Calculated properties

According to r2SCAN+rVV10, the reaction HfCl4 → HfCl3* + Cl* on dried amorphous SiO2, with strained, exposed Si and 1.4 free OH per nm² (1.45 nm² cell) (remark: one patch of a glass that a learned potential made; other bonds change too; the slab has a lower form) has a bond distance of the new Cl-Si bond in the final state of 2.02 angstrom.